First-principles data

[PBEsol+D3] Bi3Sb5O4S8 in Imm2, No. 44 (remark: doubtful: it includes the strain energy of another functional's geometry): Bi2OS2–Sb2OS2 mixing energy (P4/nmm endmembers as reference) = -4.065 meV/atom